Calculations on a ferroelectric Pca2_1 Hf0.5Zr0.5O2(001) film sandwiched between Ti-terminated TiN(111) electrodes under short-circuit conditions (8 cation planes thick, ordered alloy, rock-salt TiN strained to fit the film, abrupt single-domain model, polarization counted from cubic fluorite, polarized from bottom to top, with one added H atom between cation planes 6 and 7 from the bottom, one per 79 Å², neutral cell) with r2SCAN+rVV10 (remark: not checked against measurements; the film became distorted at an interface) yield a defect formation energy of the additional H, from H2 at 0 K, without corrections of -0.26 eV, a number of electrons donated by the defect to the bottom electrode's own atoms (Bader analysis) of -0.02, an excess Bader electron count due to the defect, summed over the top electrode's own atoms of 0.10 and a Bader charge of the added H of -0.55 e.